Simulation summary

Task: estimate the GGA-PBEsol result for Cl substituting for S in a sheet of SnSSe (8.33% Cl).
Answer: geometric thickness (center to center of the outermost atoms) 3.184 Å, average nearest-neighbor distance at the 3-coordinate dopant site 2.796 Å and areal strain based on area per atom 0.686 %

Q: What does r²SCAN give for Al substituting for Ge in a sheet of SnGeSSe3 (16.7% Al)?
A: The geometric thickness (center to center of the outermost atoms) is 3.201 Å, the average nearest-neighbor distance at the 6-coordinate dopant site is 2.558 Å and the areal strain based on area per atom is -0.911 %.

Task: estimate the GGA-PBE result for a neutral Se vacancy (next to 1 Ta and 2 W) in a sheet of TaWSe4 (36-atom cell).
Answer: geometric thickness (center to center of the outermost atoms) 3.643 Å, mean outward NN displacement Δr around the defect -0.138 Å and maximum displacement of a host atom from its unrelaxed position 0.245 Å

Q: What does PBE+D3(BJ) give for an ultrathin sheet of ZnI₂O₆ in P3 (2 layers thick)?
A: The geometric thickness (center to center of the outermost atoms) is 8.114 Å.

Q: What does GGA-PBEsol give for neutral V_Hf in a sheet of HfS₂ (hafnium disulphide) (supercell of 36 atoms)?
A: The geometric thickness (center to center of the outermost atoms) is 3.156 Å, the mean outward NN displacement Δr around the defect is -0.083 Å and the maximum displacement of a host atom from its unrelaxed position is 0.564 Å.

Task: estimate the GGA-PBEsol result for a neutral S vacancy in a sheet of MoSSe (36-atom cell).
Answer: geometric thickness (center to center of the outermost atoms) 3.292 Å, mean outward NN displacement Δr around the defect -0.004 Å and maximum displacement of a host atom from its unrelaxed position 0.074 Å

Q: What does GGA-PBEsol give for P substituting for Te (site 2 of 4) in a sheet of WMoTe4 (12.5% P)?
A: The geometric thickness (center to center of the outermost atoms) is 4.184 Å, the average nearest-neighbor distance at the 3-coordinate dopant site is 2.435 Å and the areal strain based on area per atom is -3.483 %.

Task: estimate the GGA-PBEsol result for Sb_S in a sheet of Nb₂CS₂ (25% Sb doping).
Answer: geometric thickness (center to center of the outermost atoms) 6.224 Å, average nearest-neighbor distance at the 3-coordinate dopant site 2.941 Å and areal strain based on area per atom -0.570 %

Task: estimate the r²SCAN result for a neutral Te vacancy in a sheet of WSeTe (36-atom cell).
Answer: geometric thickness (center to center of the outermost atoms) 3.723 Å, mean outward NN displacement Δr around the defect -0.105 Å and maximum displacement of a host atom from its unrelaxed position 0.232 Å

Q: What does r²SCAN+rVV10 give for a sheet of H2NiO2 in P-3m1 (2 layers)?
A: The geometric thickness (center to center of the outermost atoms) is 8.422 Å and the avg. interlayer spacing is 4.473 Å.

Q: What does r²SCAN give for Cl_S in a sheet of MoS₂ (molybdenum disulphide) (4.17% Cl doping)?
A: The geometric thickness (center to center of the outermost atoms) is 3.193 Å, the average nearest-neighbor distance at the 3-coordinate dopant site is 2.503 Å and the areal strain based on area per atom is 0.929 %.

Q: What does GGA-PBEsol give for Nb substituting for Mo in a sheet of MoSe2 (25% Nb)?
A: The geometric thickness (center to center of the outermost atoms) is 3.368 Å, the average nearest-neighbor distance at the 6-coordinate dopant site is 2.559 Å and the areal strain based on area per atom is 1.746 %.

Task: estimate the GGA-PBEsol result for As substituting for Se in a sheet of NbSe2 (5.56% As) (remark: doubtful: the cells may differ in a second way, such as a distortion that only some of them made, so their differences needn't come from the stated change).
Answer: geometric thickness (center to center of the outermost atoms) 3.441 Å, average nearest-neighbor distance at the 3-coordinate dopant site 2.559 Å and areal strain based on area per atom -0.270 %

Task: estimate the GGA-PBE result for Ge substituting for Al in a sheet of AlPN2 (25% Ge).
Answer: geometric thickness (center to center of the outermost atoms) 3.724 Å, average nearest-neighbor distance at the 3-coordinate dopant site 1.915 Å and areal strain based on area per atom 1.893 %

Q: What does GGA-PBEsol give for a neutral Sb-on-Se antisite in a sheet of Sb2Se2Te (35-atom cell)?
A: The geometric thickness (center to center of the outermost atoms) is 7.544 Å, the mean outward NN displacement Δr around the defect is -0.095 Å and the maximum displacement of a host atom from its unrelaxed position is 0.127 Å.

Q: What does GGA-PBEsol give for neutral V_Te (next to 1 Bi and 2 Sc) in a sheet of BiScSeTe₂ (supercell of 20 atoms)?
A: The geometric thickness (center to center of the outermost atoms) is 6.943 Å, the mean outward NN displacement Δr around the defect is -0.050 Å and the maximum displacement of a host atom from its unrelaxed position is 0.450 Å.

Q: What does LDA give for a neutral Se-on-S antisite (site 1 of 3) in a sheet of HfSSe (27-atom cell)?
A: The geometric thickness (center to center of the outermost atoms) is 3.203 Å, the mean outward NN displacement Δr around the defect is 0.015 Å and the maximum displacement of a host atom from its unrelaxed position is 0.021 Å.

Task: estimate the GGA-PBEsol result for neutral V_S in a sheet of Ge₂SSe (supercell of 32 atoms).
Answer: geometric thickness (center to center of the outermost atoms) 2.523 Å, mean outward NN displacement Δr around the defect -0.347 Å and maximum displacement of a host atom from its unrelaxed position 0.468 Å

Task: estimate the GGA-PBEsol result for Se_Cl in a sheet of VOCl (vanadium(III) oxide chloride) (12.5% Se doping).
Answer: geometric thickness (center to center of the outermost atoms) 5.258 Å, average nearest-neighbor distance at the 2-coordinate dopant site 2.335 Å and areal strain based on area per atom -1.135 %

Task: estimate the GGA-PBE result for a (111)-oriented slab of TiH₂ (titanium dihydride) (thickness ≈ 8 Å, F substituted for the outermost H).
Answer: geometric thickness (center to center of the outermost atoms) 7.649 Å and first-neighbor distance from a substitutional site to the film's host atoms 2.163 Å

Task: estimate the r²SCAN+D3(BJ) result for an ultrathin sheet of Mg₂H₂O₃ in P3̄m1 (1L).
Answer: geometric thickness (center to center of the outermost atoms) 6.414 Å and unit-cell parameter a 3.039 Å

Task: estimate the GGA-PBEsol result for Sb substituting for Se in a sheet of HfSeTe (14.3% Sb).
Answer: geometric thickness (center to center of the outermost atoms) 3.703 Å, average nearest-neighbor distance at the 3-coordinate dopant site 2.816 Å and areal strain based on area per atom -0.311 %

Task: estimate the GGA-PBEsol result for neutral V_Ge in a sheet of GeC (germanium carbide) (supercell of 32 atoms).
Answer: geometric thickness (center to center of the outermost atoms) 0.000 Å, mean outward NN displacement Δr around the defect -0.058 Å and maximum displacement of a host atom from its unrelaxed position 0.058 Å

Q: What does GGA-PBE give for P_Te in a sheet of CuTe (copper(II) telluride) (12.5% P doping)?
A: The geometric thickness (center to center of the outermost atoms) is 4.016 Å, the average nearest-neighbor distance at the 4-coordinate dopant site is 2.394 Å and the areal strain based on area per atom is -5.072 %.